{"compound": "hcp Pt", "space_group": "P63/mmc", "system": "(10-10) surface, 7.2 Å film", "method": "DFT-PBE", "average nearest-neighbour interatomic distance [Å]": 2.755, "film thickness (nucleus to nucleus) [Å]": 4.803, "shortest interatomic distance [Å]": 2.755}